DFT results

At the LDA level, Cd2HgF6 in No. 15 (remark: doubtful) shows a hole mass (harmonic mean over directions) of 5.046 m_e.

According to PW91, RuCoIr in No. 156 (remark: not the ground state) has a density of states at the Fermi level of 1.210 states/eV per atom, a mean Fermi velocity of 4.126 10⁵ m/s, a spin polarisation near the Fermi level of -11.14 % and a largest spin moment on one atom of 1.239 μB.

At the PBE level, rock-salt CsF in Fm-3m shows a theoretical smallest direct gap of 5.591 eV.

According to r²SCAN, Ba2NiWO6 in No. 225 has a bulk modulus of 145 GPa.